I* on Si-terminated Mo3Si(110) with N(CH3)2* preadsorbed at a coverage of 3.7 nm⁻², 1.35 nm² cell; rev-vdW-DF2 (remark: the search may have missed a lower arrangement of the layer); shortest adsorbate-to-substrate I–Mo bond distance 2.86 Å